{"compound": "Si2N2O", "space_group": "Cmc21", "system": "Al on Si's site next to B on Si's site, charge +1, spin 3/2, about C1 symmetry, nucleus: N with 1 B at 1.66 Å and 2 Si at 1.81 to 1.82 Å, 2.58 Å from the atom with the most spin", "method": "PBEsol on HSE06 geometries", "isotropic part of the nitrogen-14 hyperfine tensor [MHz]": 5.63, "¹⁴N dipolar HFCC A_dip (A∥ = A_iso + 2A_dip) [MHz]": 8.12, "quadrupolar coupling constant CQ for nitrogen-14 [MHz]": 1.53, "site spin magnetisation (Voronoi-cell integration) [electrons]": 0.540}
{"compound": "cubic BN", "system": "defect pair of oxygen at the nitrogen position and a boron vacancy, charge +1, spin 3/2, about C3v symmetry, nucleus: N with 4 B at 1.57 Å, 2.41 Å from the atom with the most spin, mean of 3 alike", "method": "r²SCAN on HSE06 geometries", "remark": "a state with opposed spins is lower; not HSE06's ground state; in a test radical the isotropic part was over 25% off the all-electron value", "isotropic part of the nitrogen-14 hyperfine tensor [MHz]": 3.21, "¹⁴N dipolar HFCC A_dip (A∥ = A_iso + 2A_dip) [MHz]": 1.32}
{"compound": "wurtzite AlN", "space_group": "P63mc", "system": "Ca on Al's site next to a vacancy of N, charge -1, spin 1/2, about C1 symmetry, nucleus: N with 4 Al at 1.87 to 1.93 Å, 4.84 Å from the atom with the most spin", "method": "HSE06", "isotropic part of the nitrogen-14 hyperfine tensor [MHz]": 19.3, "¹⁴N dipolar HFCC A_dip (A∥ = A_iso + 2A_dip) [MHz]": 1.64, "quadrupolar coupling constant CQ for nitrogen-14 [MHz]": 0.17, "nuclear quadrupole coupling asymmetry η": 0.69, "site spin magnetisation (Voronoi-cell integration) [electrons]": 0.041, "Ns↑ − Ns↓ in the atom's PAW sphere [electrons]": 0.006}
{"compound": "wurtzite GaN", "space_group": "P63mc", "system": "interstitial Mo, charge +3, spin 3/2, about Cs symmetry, nucleus: N with 3 Ga at 1.95 to 1.98 Å and 1 Mo at 2.04 Å, 2.04 Å from the atom with the most spin", "method": "DD-PBE0 on HSE06 geometries", "isotropic part of the nitrogen-14 hyperfine tensor [MHz]": 0.54, "¹⁴N dipolar HFCC A_dip (A∥ = A_iso + 2A_dip) [MHz]": -1.62, "quadrupolar coupling constant CQ for nitrogen-14 [MHz]": -1.19, "site spin magnetisation (Voronoi-cell integration) [electrons]": 0.190}
{"compound": "beta-Si3N4", "system": "defect pair of germanium at the silicon position and a silicon-on-nitrogen antisite defect, charge +2, spin 1/2, on the N site with 3 Si at a mean 1.74 Å, about Cs symmetry, nucleus: N with 3 Si at 1.74 to 1.75 Å, 2.74 Å from the atom with the most spin, mean of 2 alike", "method": "DD-PBE0 on HSE06 geometries", "isotropic part of the nitrogen-14 hyperfine tensor [MHz]": 13.8, "¹⁴N dipolar HFCC A_dip (A∥ = A_iso + 2A_dip) [MHz]": 3.90, "quadrupolar coupling constant CQ for nitrogen-14 [MHz]": -2.11, "site spin magnetisation (Voronoi-cell integration) [electrons]": 0.070}